Calculated properties

Task: estimate the HISS+SOC result for TiBi4 (space group Ibam).
Answer: density of states within about 0.4 eV of the Fermi level 0.418 states/eV per atom

Task: estimate the r2SCAN+rVV10 result for LaCoRhPt₃ (space group Imma, no. 74) (remark: not the ground state).
Answer: density of states within about 0.4 eV of the Fermi level 0.759 states/eV per atom, spin polarisation near the Fermi level -18.68 % and largest spin moment on one atom 2.172 μB

Task: estimate the rev-vdW-DF2 result for NbMoSeTe₃ (space group P-6m2, no. 187).
Answer: density of states within about 0.4 eV of the Fermi level 0.542 states/eV per atom

Task: estimate the GGA-PBEsol result for CrNi₂Al₃ (space group P4/mmm, no. 123) (biaxially strained by +2% in the (001) plane) (remark: not the ground state).
Answer: density of states within about 0.4 eV of the Fermi level 0.590 states/eV per atom, largest spin moment on one atom 1.994 μB, energy relative to the unstrained cell 2.073 meV/atom and mean in-plane stress, positive in tension 1.590 GPa

Task: estimate the LDA result for MoTaSeTe₃ (space group P3m1, no. 156).
Answer: density of states within about 0.4 eV of the Fermi level 0.476 states/eV per atom and largest spin moment on one atom 0.000 μB

Q: What does HSE06 give for Pt₂NiZn (space group I4/mmm, no. 139) (opposite spins on successive (110) layers)?
A: The density of states within about 0.4 eV of the Fermi level is 0.240 states/eV per atom and the largest spin moment on one atom is 1.327 μB.

Task: estimate the HSE12s result for trüstedtite (trinickel tetraselenide) (biaxially strained by +1.5% in the (001) plane).
Answer: density of states within about 0.4 eV of the Fermi level 0.432 states/eV per atom, energy relative to the unstrained cell 3.517 meV/atom and mean in-plane stress, positive in tension 2.236 GPa

Task: estimate the HISS result for Sr₂Mg₂SiGa (space group P2₁/m, no. 11).
Answer: density of states within about 0.4 eV of the Fermi level 0.312 states/eV per atom

Q: What does r2SCAN+D3(BJ) give for 4Ha-tantalum(IV) selenide (biaxially strained by +4.5% in the (0001) plane)?
A: The density of states within about 0.4 eV of the Fermi level is 0.703 states/eV per atom, the energy relative to the unstrained cell is 56.42 meV/atom and the mean in-plane stress, positive in tension is 8.513 GPa.

Q: What does r²SCAN give for Nb2SeS (space group Pmm2) (Pmm2 order with 25% unlike pairs)?
A: The density of states within about 0.4 eV of the Fermi level is 0.638 states/eV per atom.

Q: What does MS2 give for IrCoNi₄Al₆ (space group I4mm, no. 107)?
A: The density of states within about 0.4 eV of the Fermi level is 0.480 states/eV per atom.

Task: estimate the GAM result for Cu₂CaGeTe₄ (space group Ama2, no. 40).
Answer: density of states within about 0.4 eV of the Fermi level 0.503 states/eV per atom